DFT results

Calculations on hBN with C on B(0,0) N(-1,-2) at (+2, +2)% strain with ΔSCF with r2SCAN (spin-purified singlet) yield a zero-phonon energy E$_{ZPL}$ of 2.425 eV.
With VASP (PBE, k-mesh), we obtain for NV⁻ in 3C-SiC at (+0.3, +0.3, +2)% strain a zero-phonon energy E$_{ZPL}$ of 0.9373 eV and a Stark difference dipole along z of -0.338 D.